Computed values

formula & space group & case & theory & remark & result \\
\hline
trigonal ordered Hf$_{0.75}$Zr$_{0.25}$S$_{1.25}$Te$_{0.75}$ & P3m1 & (0001)-plane biaxial strain: +2.4% & DFT (LDA) & - & density of states N(E) averaged over approximately E$_F$ ± 0.4 eV 0.282 states/eV per atom \\
trigonal C5 Nb2 Si2 Zr1 & P3m1 & P3m1 ordered phase, 10% dissimilar pairs & DFT (PBEsol) & - & density of states N(E) averaged over approximately E$_F$ ± 0.4 eV 0.323 states/eV per atom; E$_{rel}$ (reference: P3m1 ordering, 20% unlike pairs) 1.845 meV atom⁻¹ \\
cubic Ge8 Pd1 Pt3 & Pm$\bar{3}$m & - & LAK & - & density of states N(E) averaged over approximately E$_F$ ± 0.4 eV 0.409 states/eV per atom \\
MnPt2Pd8 & C2/m & spins alternating (010) planes & DFT (PBEsol) & - & density of states N(E) averaged over approximately E$_F$ ± 0.4 eV 1.351 states/eV per atom; largest local spin magnetic moment μ$_{spin}$ 3.874 μ_B; energy relative to the FM-initialized state -11.32 meV per Mn atom \\
Lu9ZnGa2 & Cmmm & - & hybrid DFT (HSE06) & - & density of states N(E) averaged over approximately E$_F$ ± 0.4 eV 0.770 states/eV per atom \\
trigonal Al3 C2 N1 Ti9 & P$\bar{3}$m1 & - & DFT (PBEsol) & - & density of states N(E) averaged over approximately E$_F$ ± 0.4 eV 0.782 states/eV per atom \\
AgTiSnS4 & Imma & +2% uniaxial strain along [001], other dimensions held & DFT (LDA) & - & density of states N(E) averaged over approximately E$_F$ ± 0.4 eV 0.331 states/eV per atom \\
monoclinic ordered Hf$_{0.5}$Zr$_{0.5}$S$_{1.25}$Te$_{0.75}$ & Pm & uniaxially strained by -3.6% along [001] & DFT (LDA) & - & density of states N(E) averaged over approximately E$_F$ ± 0.4 eV 0.196 states/eV per atom \\
orthorhombic Ca1 Co1 Y1 & Cmcm & opposite spins on successive (001) layers & DFT (PBEsol) & - & density of states N(E) averaged over approximately E$_F$ ± 0.4 eV 1.247 states/eV per atom; largest local spin magnetic moment μ$_{spin}$ 0.000 μ_B; energy relative to the ferromagnetically initialized state -0.79 meV per Co atom \\
CaFeRhP2 & F222 & I-4m2 order & MS2 & - & density of states N(E) averaged over approximately E$_F$ ± 0.4 eV 0.348 states/eV per atom \\
CrRhPtPd & P4mm & +3% biaxial strain in the (100) plane & DFT (r2SCAN) & - & density of states N(E) averaged over approximately E$_F$ ± 0.4 eV 0.853 states/eV per atom; largest local spin magnetic moment μ$_{spin}$ 2.934 μ_B; ΔE vs. the undeformed cell 31.95 meV atom⁻¹; average in-plane normal stress (+ tensile, − compressive) 11.36 GPa \\
FeIr2Zn & R-3m & spins tetrahedral & DFT (LDA) & doubtful & density of states N(E) averaged over approximately E$_F$ ± 0.4 eV 0.947 states/eV per atom; energy relative to the FM-initialized state 62.40 meV per Fe atom \\
orthorhombic S8 Sn1 V1 W2 & Imm2 & - & r2SCAN+rVV10 & - & density of states N(E) averaged over approximately E$_F$ ± 0.4 eV 0.207 states/eV per atom; spin polarisation of the electronic states near the Fermi level 34.18 %; largest local spin magnetic moment μ$_{spin}$ 1.240 μ_B \\
tetragonal Ba2 O6 Sb1 Tl1 & P4/mmm & P4/mmm ordered phase, 67% dissimilar pairs & DFT (PBEsol) & - & density of states N(E) averaged over approximately E$_F$ ± 0.4 eV 0.108 states/eV per atom; E − E(Fm$\bar{3}$m ordering) 12.35 meV atom⁻¹ \\
monoclinic Mn1 Pd1 Sb4 & P2/m & ↑↑↓↓ spin order & WC & - & density of states N(E) averaged over approximately E$_F$ ± 0.4 eV 0.481 states/eV per atom; largest local spin magnetic moment μ$_{spin}$ 1.571 μ_B \\
Fe2InSi & P4/mmm & no spin & DFT (r2SCAN) & - & density of states N(E) averaged over approximately E$_F$ ± 0.4 eV 1.082 states/eV per atom; energy difference E − E(FM start) 189.7 meV per Fe atom \\
hexagonal Nb1 Se8 W3 & P$\bar{6}$m2 & - & LDA+SOC & - & density of states N(E) averaged over approximately E$_F$ ± 0.4 eV 0.251 states/eV per atom \\
monoclinic Lu1 Mo1 O4 & C2/c & - & vdW-DF & - & density of states N(E) averaged over approximately E$_F$ ± 0.4 eV 0.272 states/eV per atom; spin polarisation of the electronic states near the Fermi level 81.52 %; largest local spin magnetic moment μ$_{spin}$ 0.763 μ_B \\
Ba3Nb2ZrO9 & P-3m1 & - & DFT (r2SCAN) & - & density of states N(E) averaged over approximately E$_F$ ± 0.4 eV 0.239 states/eV per atom \\
monoclinic Bi1 In1 Se2 & Pm & - & hybrid DFT (HSE06) & - & density of states N(E) averaged over approximately E$_F$ ± 0.4 eV 0.322 states/eV per atom \\
orthorhombic Cu6 Nb1 Ti5 & Immm & - & vdW-DF3-opt2 & - & density of states N(E) averaged over approximately E$_F$ ± 0.4 eV 1.016 states/eV per atom \\
WAlO4 & Immm & - & DFT (r2SCAN) & - & density of states N(E) averaged over approximately E$_F$ ± 0.4 eV 0.204 states/eV per atom; E − E(Cmmm ordering) 98.61 meV atom⁻¹ \\
monoclinic Co1 Ga5 La1 Ni1 & C2/c & - & DFT (PBEsol) & - & density of states N(E) averaged over approximately E$_F$ ± 0.4 eV 0.417 states/eV per atom; highest Γ-point phonon frequency of the simulation cell 333.8 1/cm; E − E(Imm2 ordering) -0.909 meV atom⁻¹ \\
monoclinic Mo3 S7 Se1 V1 & Cm & - & rVV10 & - & density of states N(E) averaged over approximately E$_F$ ± 0.4 eV 0.335 states/eV per atom \\